Simulation summary

Q: What does DFT-PBEsol give for 2H-GaSb (+3.6% biaxial strain in the (0001) plane, other dimensions held)?
A: The average nearest-neighbor distance is 2.691 Å, the minimum first-shell distance around Sb is 2.691 Å and the distance from antimony to the furthest atom in its first coordination sphere is 2.715 Å.